compound, symmetry, case, theory, remark, result
Si(100)(2×1) with two H atoms per dimer (one on each Si), -, "etch step (*Si)2(*SiH)SiCl + HF(g) → (*Si)2SiClF + *SiH2 (HF breaking the Si-Si dimer bond), 1.18 nm² surface cell", r²SCAN+rVV10, "its k-points omit Γ, so the gap may be too wide", "E_HOMO (slab, before reaction, vs. vacuum) -5.46 eV; vacuum-aligned LUMO level of the starting slab -3.78 eV"
"Ga(NMe2)3 adsorbed on hydroxylated β-Ga2O3(010), with 5.8 terminal OH and 5.8 bridging OH per nm²", -, "coverage 0.73 per nm², intact", HSE06-D3//r²SCAN+rVV10, "not checked against measurements; counts from the monomer, though the vapour can be largely dimers; at best metastable, as a reacted form is lower in r2SCAN+rVV10", E_ads (negative for stable adsorption) -1.87 eV
"sphalerite-type ZnS(110) with a 2:1 mix of molecular and dissociated (SH + H) H2S, totaling one molecule per surface Zn", -, "band of the torsion of SH bonded to Zn (mixed with the bend of SH bonded to three Zn; the higher in wavenumber of 2 such; one mode per cell), cell area 1.2 nm²", rev-vdW-DF2, -, harmonic normal-mode frequency 464 cm^-1
amorphous gallium-zinc oxide (1:1 Ga:Zn), -, "O atom (bonded to 1 Ga and 2 Zn; 3.90 Å from the defect) at interstitial H (charge -1; as a hydroxyl; nearest metals Ga at 2.4 Å, Zn at 2.4 Å, Zn at 2.7 Å, Zn at 3.1 Å and Zn at 3.2 Å)", r²SCAN, "such values missed their lab check; a learned potential made the glass; metals trap two of the electrons, and in HSE06 such forms are almost never as stable as charge +1; includes a lasting rearrangement of the glass", C_Q (e²qQ/h) of ¹⁷O 4.50 MHz; EFG tensor asymmetry 0.37
gaseous Co(CO), -, name: carbonylcobalt, B2GP-PLYP-D3(BJ)//ωB97X-D3(BJ), -, quartet-state electronic energy with respect to the doublet state 0.11 eV
gas-phase dissociative electron attachment e⁻ + TeCl(NMe2) → TeCl + NMe2⁻, -, -, ωB97M-V//ωB97X-D3(BJ), not checked against measurements, 0 K thermochemical threshold energy 1.45 eV
gas-phase ion-pair formation e⁻ + Nb(NtBu)(OH)2 → Nb(OH)2⁻ + NtBu⁺ (rearranged) + e⁻, -, -, r²SCAN-D4//ωB97X-D3(BJ), not checked against measurements, 0 K thermochemical threshold energy 10.77 eV
Ge, Fd-3m, "intrinsic stacking fault on (111), with 2×10²⁰ free holes per cm³", r²SCAN, not checked against measurements, planar fault energy 76.0 mJ/m²
α-quartz GeO2, -, "H interstitial (H(i)), in the lowest-lying minimum on its diffusion path", HSE06, a rival form or path lies close; not checked against measurements, "trace of the relaxation volume tensor for q = +1, E_F at the VBM -1.4 Å3; relaxation volume for q = +1, E_F at the CBM 7.5 Å3"
amorphous Al2O3 with a surface OH density of 7.2 nm⁻², -, "F atom (bonded to Si; F-Si 1.69 Å; one of 3 alike) of intact adsorbed SiF4, surface coverage 0.90 nm⁻²", PBEsol ΔSCF on r²SCAN+rVV10 geometries, "its lab check passed, but had no case like this; one small patch, and a learned potential made the glass; the surface is metastable, as it has a lower form; a bond of the surface opens", F 1s core-electron binding energy (CEBE) from the adsorbate-free substrate's vacuum level on a scale anchored to one measured line 691.06 eV
MgO, -, "pair made of a H interstitial and a H interstitial (H(i)–H(i)), charge +1, spin 1/2, about D2h symmetry, nucleus: O with 1 H at 1.11 Å and 4 Mg at 2.02 to 2.14 Å, with the most spin, mean of 2 alike", HSE06, this charge is never the stable one, isotropic part of the ¹⁷O hyperfine tensor -191 MHz; ¹⁷O dipolar hyperfine coupling T (A∥ = a_iso + 2T) -38.8 MHz; eQV_zz/h at the ¹⁷O nucleus -5.30 MHz; asymmetry parameter of the electric-field-gradient (EFG) tensor 0.07; Voronoi atomic spin population ρ 0.223 electrons; s contribution to the site's PAW-sphere spin magnetisation 0.022 electrons
a-InGaZnO4, -, "In atom (bonded to 6 O at 2.06 to 2.54 Å), quenched structure 2, no defects", LAK on r²SCAN geometries, "such values missed their lab check, which had only other elements; a learned potential made the glass", ¹¹⁵In NMR quadrupolar coupling parameter C_Q -295 MHz
diamond (C), -, substitutional Br (Br(C)), r²SCAN with HSE06 band edges, such peaks were too low in GaN, emission peak energy for radiative hole capture in charge state 0 2.38 eV
dissociation of rearranged RuH2Cl⁺ into RuH2 and Cl⁺ in the gas phase, -, -, ωB97M-V//ωB97X-D3(BJ), not checked against measurements; a ground state's spin is unsure, E_diss at 0 K 8.14 eV
splitting of RhCl(PF3)* into RhCl* + PF3* on the mixed aluminum/rhodium-terminated RhAl(110) surface, -, -, harmonic transition-state theory on RPBE//rev-vdW-DF2, -, "decadic logarithm of the forward rate coefficient in s⁻¹ at 200 °C 4.4; decadic logarithm of the forward rate coefficient in s⁻¹ at 300 °C 5.8; decadic logarithm of the forward rate coefficient in s⁻¹ at 400 °C 6.8; log10 k_b (s⁻¹ per site, unit coverages) at 300 °C 8.0"
EuGe2-type CaSi2, -, r²SCAN geometry, PBEsol, -, ⟨v_F⟩ 6.98 ×10⁵ m/s